Calculated properties

harmonic transition-state theory on RPBE//rev-vdW-DF2 run on elementary step CH₃CH(CH₂)CH₃* → CH₃C(CH₂)CH₃* + H* at the Al/Rh-terminated (110) surface of RhAl finished: log10 of the forward rate constant in s⁻¹ (200 °C) = 7.1, log10 of the forward rate constant in s⁻¹ (300 °C) = 8.1, log10 of the forward rate constant in s⁻¹ (400 °C) = 8.8, log10 of the backward rate constant in s⁻¹ (300 °C, per site at unit coverages) = 5.9
harmonic transition-state theory on rev-vdW-DF2 run on bond cleavage in B2* to give 2 B* at the PtSi(011) surface terminated by Si atoms (Miller indices for b < a < c) (remark: this method missed its lab check on barriers; the saddle has no imaginary mode on a rigid slab; the barrier may be too low, as DFT didn't follow the whole path) finished: log10 of the forward rate constant in s⁻¹ (200 °C) = -1.1, log10 of the forward rate constant in s⁻¹ (300 °C) = 1.3, log10 of the forward rate constant in s⁻¹ (400 °C) = 3.0, log10 of the backward rate constant in s⁻¹ (300 °C, per site at unit coverages) = 7.0
harmonic transition-state theory on r²SCAN+rVV10//rev-vdW-DF2 run on SiCl* + * → Cl* + Si* on Ru(0001), with * a surface site (remark: the same calculation in rev-vdW-DF2 missed its lab check on barriers) finished: log10 of the forward rate constant in s⁻¹ (200 °C) = 7.3, log10 of the forward rate constant in s⁻¹ (300 °C) = 8.2, log10 of the forward rate constant in s⁻¹ (400 °C) = 8.9, log10 of the backward rate constant in s⁻¹ (300 °C, per site at unit coverages) = 5.1
harmonic transition-state theory on optB88-vdW//rev-vdW-DF2 run on surface decomposition of CH₃CHCH₂* to CH₃CHCH* + H* on the Al termination of RuAl(100) (remark: the same calculation in rev-vdW-DF2 missed its lab check on barriers) finished: log10 of the forward rate constant in s⁻¹ (200 °C) = 0.8, log10 of the forward rate constant in s⁻¹ (300 °C) = 2.9, log10 of the forward rate constant in s⁻¹ (400 °C) = 4.4, log10 of the backward rate constant in s⁻¹ (300 °C, per site at unit coverages) = 4.5, log10 of the reaction probability per collision from the gas (300 °C) = -6.1
harmonic transition-state theory on rev-vdW-DF2 run on splitting of surface-bound Mo(NH₂)(CO)₂ into surface-bound Mo(NH)(CO)₂ and one hydrogen adatom on the (001) face of beta-Mo₂N terminated by molybdenum and nitrogen (remark: this method missed its lab check on barriers; the surface itself rearranges) finished: log10 of the forward rate constant in s⁻¹ (200 °C) = -5.6, log10 of the forward rate constant in s⁻¹ (300 °C) = -2.4, log10 of the forward rate constant in s⁻¹ (400 °C) = -0.1
harmonic transition-state theory on r²SCAN+rVV10//rev-vdW-DF2 run on breakup of surface-bound SiBrCH₃ into surface-bound SiCH₃ and Br fragments on (021)-oriented, Si-terminated C49 TiSi₂ (crystal axes chosen so that a < c < b) (remark: the same calculation in rev-vdW-DF2 missed its lab check on barriers; the saddle is mainly another motion than the bond's breaking) finished: log10 of the forward rate constant in s⁻¹ (200 °C) = 7.4, log10 of the forward rate constant in s⁻¹ (300 °C) = 8.2, log10 of the forward rate constant in s⁻¹ (400 °C) = 8.8, log10 of the backward rate constant in s⁻¹ (300 °C, per site at unit coverages) = 1.7
harmonic transition-state theory on rev-vdW-DF2 run on surface step SiH₃OC(CF₃)(CHC(CF₃)(O))* → SiH₂OC(CF₃)(CHC(CF₃)(O))* + H* on the Rh(211) surface (remark: this method missed its lab check on barriers; a much lower path may exist; it probably has a faster way to split; no saddle was found on the path; further bonds break past the saddle) finished: log10 of the forward rate constant in s⁻¹ (200 °C) = -7.5, log10 of the forward rate constant in s⁻¹ (300 °C) = -3.5, log10 of the forward rate constant in s⁻¹ (400 °C) = -0.7, log10 of the backward rate constant in s⁻¹ (300 °C, per site at unit coverages) = -16.9, log10 of the reaction probability per collision from the gas (300 °C) = -1.7
harmonic transition-state theory on RPBE//rev-vdW-DF2 run on loss of one O atom from adsorbed CH₂C(O)CH₂O to the Cu(111) surface, leaving CH₂C(CH₂)O* and O* finished: log10 of the forward rate constant in s⁻¹ (200 °C) = 3.5, log10 of the forward rate constant in s⁻¹ (300 °C) = 5.2, log10 of the forward rate constant in s⁻¹ (400 °C) = 6.4, log10 of the backward rate constant in s⁻¹ (300 °C, per site at unit coverages) = 7.6
harmonic transition-state theory on optB88-vdW//rev-vdW-DF2 run on surface reaction IrF₆_ads → IrF₅_ads + F_ads on Ir(111) with 9.7 × 10¹⁴ cm⁻² of preadsorbed F, slab area 1.03 × 10⁻¹⁴ cm² per cell (remark: the same calculation in rev-vdW-DF2 missed its lab check on clean surfaces' barriers; may be too fast, as any rise to the separated fragments isn't counted) finished: log10 of the forward rate constant in s⁻¹ (200 °C) = 7.1, log10 of the forward rate constant in s⁻¹ (300 °C) = 8.1, log10 of the forward rate constant in s⁻¹ (400 °C) = 8.8, log10 of the reaction probability per collision from the gas (300 °C, if the layer doesn't block it) = 0.0
harmonic transition-state theory on rev-vdW-DF2 run on surface decomposition of CH₃I* to CH₃* + I* on the Al termination of Al₃Ti(110) (remark: this method missed its lab check on barriers) finished: log10 of the forward rate constant in s⁻¹ (200 °C) = 7.1, log10 of the forward rate constant in s⁻¹ (300 °C) = 8.0, log10 of the forward rate constant in s⁻¹ (400 °C) = 8.7, log10 of the backward rate constant in s⁻¹ (300 °C, per site at unit coverages) = -3.6, log10 of the reaction probability per collision from the gas (300 °C) = -3.3
harmonic transition-state theory on optB88-vdW//rev-vdW-DF2 run on the reaction tmeda* → CH3N(CH3)CH2CHN(CH3)CH3* + H* on Ni(111), tmeda: tetramethylethylenediamine (remark: the same calculation in rev-vdW-DF2 missed its lab check on barriers) finished: log10 of the forward rate constant in s⁻¹ (200 °C) = 8.9, log10 of the forward rate constant in s⁻¹ (300 °C) = 9.8, log10 of the forward rate constant in s⁻¹ (400 °C) = 10.5, log10 of the backward rate constant in s⁻¹ (300 °C, per site at unit coverages) = 7.7, log10 of the reaction probability per collision from the gas (300 °C) = 0.0
harmonic transition-state theory on optB88-vdW//rev-vdW-DF2 run on surface decomposition of SiClI* to SiI* + Cl* on the Si termination of CoSi₂(111) (remark: the same calculation in rev-vdW-DF2 missed its lab check on barriers) finished: log10 of the forward rate constant in s⁻¹ (200 °C) = 5.8, log10 of the forward rate constant in s⁻¹ (300 °C) = 7.0, log10 of the forward rate constant in s⁻¹ (400 °C) = 7.9, log10 of the backward rate constant in s⁻¹ (300 °C, per site at unit coverages) = 8.6
harmonic transition-state theory on RPBE//rev-vdW-DF2 run on surface reaction cyclo[C(CH₃)CH₂CH₂CH₂CH](ads) → cyclo[C(CH₃)CH₂CH₂CHCH](ads) + H(ads) on Pt(111) finished: log10 of the forward rate constant in s⁻¹ (200 °C) = 5.5, log10 of the forward rate constant in s⁻¹ (300 °C) = 6.9, log10 of the forward rate constant in s⁻¹ (400 °C) = 7.8, log10 of the backward rate constant in s⁻¹ (300 °C, per site at unit coverages) = 5.0, log10 of the reaction probability per collision from the gas (300 °C) = -11.8
harmonic transition-state theory on RPBE//rev-vdW-DF2 run on reaction AlH3(N(CH3)3)* → AlH3* + N(CH3)3* on Al-terminated θ-CuAl2(001) precovered with 2.2 acac per nm², 1.83 nm² cell, acac: acetylacetonate (remark: the surface itself rearranges; the layer rearranges into a higher form than its reference, and a lower one may exist; the layer has a lower arrangement that the search missed; only an estimate, as no saddle converged; may be too fast, as any rise to the separated fragments isn't counted; the reactant is unbound in this method, so this means little) finished: log10 of the forward rate constant in s⁻¹ (200 °C) = 10.0, log10 of the forward rate constant in s⁻¹ (300 °C) = 10.7, log10 of the forward rate constant in s⁻¹ (400 °C) = 11.2
harmonic transition-state theory on RPBE//rev-vdW-DF2 run on reaction H2O* + O* → 2 OH* on Ni-terminated δ-Ni2Si(100) (axes b < a < c) finished: log10 of the forward rate constant in s⁻¹ (200 °C, per site at unit coverages) = 6.4, log10 of the forward rate constant in s⁻¹ (300 °C, per site at unit coverages) = 7.2, log10 of the forward rate constant in s⁻¹ (400 °C, per site at unit coverages) = 7.8, log10 of the backward rate constant in s⁻¹ (300 °C, per site at unit coverages) = 6.4
harmonic transition-state theory on RPBE//rev-vdW-DF2 run on SiHOH* dissociation to SiOH* + H* over the hexagonal MoSi₂(101̄1) surface with Si termination (remark: the saddle has no imaginary mode on a rigid slab) finished: log10 of the forward rate constant in s⁻¹ (200 °C) = 12.8, log10 of the forward rate constant in s⁻¹ (300 °C) = 13.0, log10 of the forward rate constant in s⁻¹ (400 °C) = 13.1, log10 of the backward rate constant in s⁻¹ (300 °C, per site at unit coverages) = 8.5
harmonic transition-state theory on rev-vdW-DF2 run on the reaction Mo(PhEt)2* → Mo(PhEt)* + PhEt* on Mo(321), PhEt: ethylbenzene (remark: this method missed its lab check on barriers; the barrier may be too low, as DFT didn't follow the whole path) finished: log10 of the forward rate constant in s⁻¹ (200 °C) = 9.3, log10 of the forward rate constant in s⁻¹ (300 °C) = 10.0, log10 of the forward rate constant in s⁻¹ (400 °C) = 10.4, log10 of the backward rate constant in s⁻¹ (300 °C, per site at unit coverages) = 6.1, log10 of the reaction probability per collision from the gas (300 °C) = 0.0
harmonic transition-state theory on rev-vdW-DF2 run on elementary step H₂O* → OH* + H* at the Al/Sc-terminated (111) surface of Al₃Sc (remark: this method missed its lab check on barriers) finished: log10 of the forward rate constant in s⁻¹ (200 °C) = 6.7, log10 of the forward rate constant in s⁻¹ (300 °C) = 7.6, log10 of the forward rate constant in s⁻¹ (400 °C) = 8.3, log10 of the backward rate constant in s⁻¹ (300 °C, per site at unit coverages) = -2.2, log10 of the reaction probability per collision from the gas (300 °C) = -0.9
harmonic transition-state theory on optB88-vdW//rev-vdW-DF2 run on surface decomposition of MoCl₂* to MoCl* + Cl* on the Si termination of Mo₃Si(110) (remark: the same calculation in rev-vdW-DF2 missed its lab check on barriers) finished: log10 of the forward rate constant in s⁻¹ (200 °C) = 9.7, log10 of the forward rate constant in s⁻¹ (300 °C) = 10.3, log10 of the forward rate constant in s⁻¹ (400 °C) = 10.8, log10 of the backward rate constant in s⁻¹ (300 °C, per site at unit coverages) = 11.5
harmonic transition-state theory on rev-vdW-DF2 run on H₂O* + I* -> HI* + OH* on Al/Co-terminated CoAl (110) (remark: this method missed its lab check on barriers) finished: log10 of the forward rate constant in s⁻¹ (200 °C, per site at unit coverages) = -1.4, log10 of the forward rate constant in s⁻¹ (300 °C, per site at unit coverages) = 0.9, log10 of the forward rate constant in s⁻¹ (400 °C, per site at unit coverages) = 2.5, log10 of the backward rate constant in s⁻¹ (300 °C, per site at unit coverages) = 10.4
harmonic transition-state theory on r²SCAN+rVV10//rev-vdW-DF2 run on Ti(NH₂)Cl₄*-to-Ti(HCl)(NH)Cl₃* step over the N/Ti-terminated TiN(100) facet (remark: the same calculation in rev-vdW-DF2 missed its lab check on barriers) finished: log10 of the forward rate constant in s⁻¹ (200 °C) = -0.4, log10 of the forward rate constant in s⁻¹ (300 °C) = 2.1, log10 of the forward rate constant in s⁻¹ (400 °C) = 3.9, log10 of the backward rate constant in s⁻¹ (300 °C) = 11.8
harmonic transition-state theory on RPBE//rev-vdW-DF2 run on reaction Ti(N(CH3)2)2Cl2* + H* → Ti(N(CH3)2)2Cl* + HCl* on Al-terminated γ-TiAl(110) (remark: may include the slab's own magnetism) finished: log10 of the forward rate constant in s⁻¹ (200 °C, per site at unit coverages) = -8.7, log10 of the forward rate constant in s⁻¹ (300 °C, per site at unit coverages) = -4.8, log10 of the forward rate constant in s⁻¹ (400 °C, per site at unit coverages) = -2.0, log10 of the backward rate constant in s⁻¹ (300 °C, per site at unit coverages) = 4.1
harmonic transition-state theory on r²SCAN+rVV10//rev-vdW-DF2 run on I abstraction from SiI₃N(C(CH₃)(NCH₃))(CH₃)* by the Si-terminated RhSi(011) surface (MnP-type, b < a < c) to give SiI₂N(C(CH₃)(NCH₃))(CH₃)* and I* (remark: the same calculation in rev-vdW-DF2 missed its lab check on barriers; a lower, chelated state may have been missed) finished: log10 of the forward rate constant in s⁻¹ (200 °C) = 11.7, log10 of the forward rate constant in s⁻¹ (300 °C) = 11.8, log10 of the forward rate constant in s⁻¹ (400 °C) = 11.9
harmonic transition-state theory on rev-vdW-DF2 run on CHCHC(ads) → CHC(ads) + CH(ads) on mixed-terminated (Co/Si) CoSi(100) (remark: this method missed its lab check on barriers) finished: log10 of the forward rate constant in s⁻¹ (200 °C) = -5.2, log10 of the forward rate constant in s⁻¹ (300 °C) = -1.9, log10 of the forward rate constant in s⁻¹ (400 °C) = 0.4, log10 of the backward rate constant in s⁻¹ (300 °C, per site at unit coverages) = 4.1